amorphous In-Ga-Zn oxide (In:Ga:Zn = 4:2:3), H atom (neighbours Zn at 1.66 Å (which has 4 O), In at 2.01 Å (4 O); nearest O at 2.61 and 2.62 Å) at interstitial H (charge -1; as H on metal; nearest metals Zn at 1.7 Å, In at 2.0 Å, Zn at 2.4 Å, Ga at 3.2 Å and In at 3.2 Å) by LAK on r2SCAN geometries (remark: such values missed their lab check, which had only other elements; a learned potential made the glass; usually not the lowest form at this charge) -> quadrupole coupling C_Q of ²H 0.060 MHz, field-gradient asymmetry η 0.10